compound	space group	case	functional	result
GaAl2As2Sb	I-4m2	-	DFT-PBEsol	lowest optical phonon at the zone centre (negative if imaginary) 63.92 cm⁻¹
Pb2Ba2As2O	I4/mmm	at the lattice parameters of Ba2Ca2As2O	DFT-HSE06	computed band gap 0.00 eV